DFT results

According to vdW-DF-cx, AlZn3 (R-3m) (remark: doubtful: the cells may differ in a second way, such as a distortion that only some of them made, so their differences needn't come from the stated change) has a minimum optical phonon frequency ω_min at the Γ point (imaginary modes negative) of 101.1 cm^-1.

At the PBEsol level, MoAu6Al (P4/mmm) (remark: not the ground state) shows a minimum optical phonon frequency ω_min at the Γ point (imaginary modes negative) of 40.87 cm^-1.